an N dangling bond (backed by two Si) with added H near the interface of Si2N2O on Si(001), 3.2 Å into the amorphous Si2N2O from interface 2 | DFT-HSE06 (remark: one site in one model; a lower structure may be missing; not checked against measurements) | binding energy (positive if bound) relative to interstitial H 4.5 Å into the amorphous Si2N2O (Fermi level at the VBM of Si): 1.36 eV | binding energy (positive if bound) relative to interstitial H 4.5 Å into the amorphous Si2N2O (Fermi level at mid-gap of Si): 1.36 eV | binding energy (positive if bound) relative to interstitial H 4.5 Å into the amorphous Si2N2O (Fermi level at the CBM of Si): 1.36 eV